Simulation summary

Q: What does r²SCAN give for phenakite-type Li2BeF4?
A: The E_f is -3.33 eV/atom.
As measured, Li2BeF4 (R-3) has a formation enthalpy of -2272.7 kJ/mol, or -3.365 eV/atom (hexagonal, 298 K).

Task: estimate the vdW-DF2 result for NaAsS2 in P2_1/c, monoclinic.
Answer: lattice parameter along the a axis 5.903 Å, lattice constant b 11.803 Å, lattice parameter c 5.805 Å and β 88.57 deg

Q: What does DFT-LDA give for cubic Laves phase ZrZn2?
A: The spin magnetic moment of Zr is 0.20 Bohr magnetons.

Task: estimate the revPBE+D3 result for In4(P2S6)3 in P2_1/c, monoclinic.
Answer: E_f -0.41 eV/atom